Computed values

crystal, symmetry, system, functional, calculated band gap Eg [eV], experiment
rutile-type ZrO2, P42/mnm, -, DFT-HSE06, 5.2, ZrO2 (phase not stated): band gap 5.8 eV (indirect)
K2Li2ZrTe4, C222, -, DFT-HSE06, 2.2, -
NbZr3, Pmm2, on the lattice of HfZr3, DFT (LDA), 0.0, -
Cd3Sn, P4/mmm, constrained to the In3Sn lattice, DFT-HSE06, 0.0, -
La3AlO, Pm-3m, -, DFT-PBEsol, 0.0, -
Sr2YAgSe4, P2/m, -, DFT-PBEsol, 0.5, -
TeAsBr, P3m1, -, DFT-r2SCAN, 1.2, -
Mg2BeHgZn2Te6, C2, -, optPBE-vdW, 1.1, -
Sc6SiGeC2, Fm-3m, -, HSE03, 0.0, -
Zr3AuZn2, P4/mmm, -, DFT-HSE06, 0.0, -
Ba2Ag2SeTeF2, P4mm, "biaxial ε∥ = +1.5%, (100) plane", DFT-r2SCAN, 1.7, -
FePdAl2, P4/mmm, -, r²SCAN+SOC, 0.0, -